[DFT (PBEsol)] monoclinic iron cobalt silicide FeCo3Si2 (C2/m), C2/m-ordered, unlike-pair fraction 41%: ΔE_f = -0.42 eV atom⁻¹
[DFT-LDA] trigonal HfSi2C3 (P3m1) (remark: doubtful: it includes the strain energy of another functional's geometry): ΔE_f = 0.46 eV atom⁻¹
[TM] Au12InSn2 (I4/m) (remark: doubtful: it includes the strain energy of another functional's geometry): ΔE_f = -0.09 eV atom⁻¹
[PET-MAD-S 1.6 (machine-learned potential)] cubic barium copper aluminum hydride BaCuAlH6 (F-43m): ΔE_f = -0.17 eV atom⁻¹
[MACE-MPA-0 (machine-learned potential)] α-cadmium phosphide (P4_2/nmc): ΔE_f = -0.07 eV atom⁻¹; vs experiment: formation enthalpy -27.4 kcal/mol (298 K)
[r2SCAN+rVV10] rhombohedral Mn2CrGeS6 (R3) (remark: doubtful: it includes the strain energy of another functional's geometry): ΔE_f = -0.82 eV atom⁻¹
[DFT-LDA] Sn2S3Se (P-1) (remark: doubtful: it includes the strain energy of another functional's geometry): ΔE_f = -0.47 eV atom⁻¹
[BEEF-vdW] monoclinic CdPb4Se3Te2 (Cm): ΔE_f = -0.49 eV atom⁻¹